Simulation summary

At the r2SCAN+rVV10 level, BPS4 (I222) shows an average B Bader charge of 1.64 e, an average P Bader charge of 1.60 e and an average S Bader charge of -0.81 e.
According to DFT-r2SCAN, Hf2Fe3Ge (R-3m) has a K_0 of 157 GPa.
According to DFT-r2SCAN, Sc4NiIr2 (R-3m) has a Sc–Ir nearest-neighbor distance of 2.72 Å and a Sc–Ni nearest-neighbor distance of 2.77 Å.
At the DFT-r2SCAN level, Cu5ZnAl4 (P4/mmm) shows a bandwidth of hyperbolic dispersion of 0.00 eV and an interband ε_2 averaged over 800–2500 nm of 38.